First-principles data

According to HSE06, WMo3N4 in No. 25 has a density of electronic states g(E) within roughly 0.2 eV on either side of the Fermi level of 0.467 states/eV per atom.
At the rev-vdW-DF2 level, KTlBa2Br6 in No. 146 shows a C13 of 11.83 GPa, a C33 of 11.98 GPa, a C44 of 3.30 GPa, a polycrystalline Poisson's ratio ν (Hill average) of 0.394, a longitudinal sound velocity v_l (polycrystalline) of 2.166 km s⁻¹ and a polycrystalline transverse sound velocity of 0.906 km s⁻¹.